First-principles data

Pd$_{5}$Sn in C2/m, #12, (100) slab, t$_{film}$ = 12.4 Å by HSE => electronic DOS in a window of about ±0.2 eV centered on the Fermi energy 0.364 states/eV per atom